First-principles data

| Compound | Case | Functional | Remark | Binding energy of occupied level 4 counted down from the HOMO, degenerate levels counted once [eV] |
|---|---|---|---|---|
| gaseous H2S | name: hydrogen sulfide | G0W0@ωB97X-D3(BJ)//ωB97X-D3(BJ) | not checked against measurements | 23.6 |